Simulation summary

According to RPBE, Cu 2-atom cluster supported on TiN(111) with a complete F layer occupying the next layer of N sites (lowest form found, unreacted with the surface) (remark: the same calculation in r2SCAN+rVV10 missed its lab check; an idealized termination) has an energy released per atom when isolated adatoms aggregate into the cluster (positive if exothermic) of 1.03 eV, an E_detach (one atom to an isolated adatom) of 2.07 eV, a per-atom energy with the bulk metal as zero of 2.00 eV and a mean adsorption energy per atom relative to free atoms (positive = exothermic) of 1.04 eV.